DFT results

crystal, symmetry, case, method, remark, surface energy [J/m²], lab value
TiCo (100) surface, "Pnma, No. 62", 10.4 Å film, r2SCAN+rVV10, -, 2.75, -
Mn3Sn (0001) surface, "P63/mmc, No. 194", 6.4 Å film, DFT-r2SCAN, doubtful: it includes the strain energy of another functional's geometry, 1.16, -
Cu3Au-type MnNi3 (311) surface, -, 4.2 Å film, DFT-PBEsol, -, 2.77, -
CaPtPdGa2 (100) surface, "P4/nmm, No. 129", 8.2 Å film, r2SCAN+SOC, -, 1.13, -
Sc6RuGa2 (10-10) surface, "P-62m, No. 189", 13.2 Å film, DFT-HSE06, doubtful: it includes the strain energy of another functional's geometry, 1.37, -
MnFe7 (100) surface, "Cmmm, No. 65", 4.2 Å film, HSE12s, doubtful: it includes the strain energy of another functional's geometry, 0.95, -
ScZn2 (10-10) surface, "P63/mmc, No. 194", 4.5 Å film, DFT-PBEsol, -, 1.43, -
CrB-type NbB, Cmcm, "(100) surface, 4.9 Å film", DFT-r2SCAN, -, 3.95, -
Pu (010) surface, "Fddd, No. 70", 6.9 Å film, DFT-r2SCAN, -, 2.09, -
Hf6In2N (0001) surface, "P-3m1, No. 164", 15.3 Å film, DFT-HSE06, doubtful: it includes the strain energy of another functional's geometry, 1.84, -
fluorite-type PtSn2, Fm-3m, "(110) surface, 11.4 Å film", DFT-r2SCAN, -, 0.65, -
AgCu2Al4 (0001) surface, "R-3m, No. 166", 15.3 Å film, DFT-HSE06, doubtful: it includes the strain energy of another functional's geometry, 0.75, -
Rb2KTcO4, I-4, "(100) surface, 9.5 Å film", SevenNet-l3i5 (machine-learned potential), -, 0.23, -
TiAl (001) surface, "I41/amd, No. 141", 6.6 Å film, DFT-r2SCAN, -, 1.78, -
SrMgSn (001) surface, "Pnma, No. 62", 13.1 Å film, DFT-r2SCAN, -, 0.74, -
low cristobalite (SiO2), -, "(001) face, 8.8 Å film", SCAN+rVV10, doubtful: it includes the strain energy of another functional's geometry, 2.23, SiO2 (amorphous): mean surface energy 0.27 J/m² (surface enthalpy)